Simulation summary

| Compound | Symmetry | Method | Mean atomic volume [A^3/atom] |
|---|---|---|---|
| HfSiTe4 | #36 | PET-MAD-S 1.6 (machine-learned potential) | 30.1 |
| ZnMgO2 | #115 | PBE+D3 | 12.1 |